## orthorhombic BeAlVSiO6 (space group Pna21)
r2SCAN+U results
formation energy: -2.99 eV/atom

## triclinic BaLa3Y2ScHfO12 (space group P-1)
DFT-r2SCAN results
shear modulus: 74 GPa
Young's modulus: 190 GPa

## rhombohedral Na2SnOsO6 (space group R3)
DFT-r2SCAN results
formation energy: -1.58 eV/atom

## hexagonal MnRh2O5H (space group P63/mmc)
DFT-r2SCAN results
formation energy: -1.25 eV/atom

## Mn5PtAs2 (space group Pmm2)
r2SCAN+rVV10 results
remark: the magnetic order is undecided
largest atomic moment: 3.96 μB
magnetisation: 0.31 T
size of the spin polarisation at Fermi level: 32 %
lead of parallel spins over the best other order: -151 meV per magnetic atom

## tetragonal Th5Fe4OsC5H5 (space group P42/m)
DFT-r2SCAN results
volume: 13.3 Å³/atom

## cubic Ti5Ni8Ga3 (space group Pm-3m)
DFT-PBEsol results
volume: 12.6 Å³/atom

## trigonal SrCaNd2Co4 (space group P3m1)
DFT-r2SCAN results
density: 5.20 g/cm³
energy above competing phases: 60 meV/atom
states at Fermi level: 0.54 per eV per atom